Calculated properties

SnCaF$_6$ in Fm$\bar{3}$m, (001) surface plane, 4.2 Å film | PET-OMat-S (machine-learned potential) | specific surface energy 0.3 J m⁻²
CuCo$_7$ in Imm2, (100) surface plane, 6.1 Å film | MACE-MPA-0 (machine-learned potential) | specific surface energy 2.4 J m⁻²
WMgCa$_2$N$_4$ in Pmn2$_1$, (110) surface plane, 9.5 Å film | HISS (remark: doubtful: it includes the strain energy of another functional's geometry) | specific surface energy 0.8 J m⁻²
Cu$_3$Ag$_4$ in C2/m, (001) surface plane, 7.5 Å film | r2SCAN+D4 | specific surface energy 1.3 J m⁻²
IrWO$_4$ in Cmmm, (010) surface plane, 6.7 Å film | DFT (r2SCAN) | specific surface energy 1.2 J m⁻²
CoZr$_2$Si$_2$ in C2/m, (010) surface plane, 7.7 Å film | vdW-DF3-opt2 (remark: doubtful: it includes the strain energy of another functional's geometry) | specific surface energy 2.6 J m⁻²
Al$_2$NiSc in Cmcm, (001) surface plane, 10.0 Å film | DFT (r2SCAN) | specific surface energy 2.1 J m⁻²
AgYS$_2$ in C2/m, (110) surface plane, 11.5 Å film | WC (remark: doubtful: it includes the strain energy of another functional's geometry) | specific surface energy 0.6 J m⁻²
Ga$_2$Mg$_4$Sr in Cmmm, (100) surface plane, 6.8 Å film | HISS (remark: doubtful: it includes the strain energy of another functional's geometry) | specific surface energy 0.9 J m⁻²
WSrBa$_2$O$_6$ in C2/m, (010) surface plane, 9.0 Å film | hybrid DFT (HSE06) | specific surface energy 0.9 J m⁻²
Cs2MnBr6 in Fm-3m, (111) surface, 12.2 Å film | BLYP (remark: doubtful: it includes the strain energy of another functional's geometry) | specific surface energy 0.1 J m⁻²
RuUB$_4$ in Cmmm, (010) surface plane, 14.0 Å film | PBEsol+SOC (remark: doubtful: it includes the strain energy of another functional's geometry) | specific surface energy 3.2 J m⁻²
eta-AuSn4 in Ccce, (010) surface, 5.9 Å film | hybrid DFT (HSE06) (remark: doubtful: it includes the strain energy of another functional's geometry) | specific surface energy 0.4 J m⁻²
ordered Sr$_{1.5}$Ca$_{0.5}$Zn in P4/mmm, (110) surface plane, 5.5 Å film | PET-OMat-S (machine-learned potential) | specific surface energy 0.4 J m⁻²
RbNa2SbO4 in I-42m, (100) surface, 5.9 Å film | MS-PBEl (remark: doubtful: it includes the strain energy of another functional's geometry) | specific surface energy 0.4 J m⁻²
MgY2F8 in C2/m, (010) surface, 10.5 Å film | DFT (r2SCAN) | specific surface energy 0.7 J m⁻²
CuYS$_2$ in P2$_1$2$_1$2$_1$, (001) surface plane, 18.5 Å film | DFT (LDA) (remark: doubtful: it includes the strain energy of another functional's geometry) | specific surface energy 0.8 J m⁻²
ZnPd$_2$Ta in P4/mmm, (110) surface plane, 4.0 Å film | hybrid DFT (HSE06) (remark: doubtful: it includes the strain energy of another functional's geometry) | specific surface energy 1.9 J m⁻²
AlZn$_2$CaSi in I$\bar{4}$m2, (100) surface plane, 6.0 Å film | DFT (PBEsol) | specific surface energy 1.1 J m⁻²
CuCN2 in Cmcm, (100) surface, 7.4 Å film | DFT (PBEsol) | specific surface energy 0.7 J m⁻²
CoTa$_2$ in I4/mcm, (100) surface plane, 12.1 Å film | r2SCAN+rVV10 | specific surface energy 3.5 J m⁻²
AgZr$_2$Sc$_2$ in I4/mmm, (110) surface plane, 6.7 Å film | DFT (r2SCAN) | specific surface energy 1.3 J m⁻²
In$_2$Au$_5$ in C2/c, (001) surface plane, 15.0 Å film | DFT (r2SCAN) (remark: doubtful: it includes the strain energy of another functional's geometry) | specific surface energy 0.8 J m⁻²
B$_4$PAsSb$_2$ in R3m, (11$\bar{2}$0) surface plane, 7.0 Å film | DFT (LDA) (remark: doubtful: it includes the strain energy of another functional's geometry) | specific surface energy 1.5 J m⁻²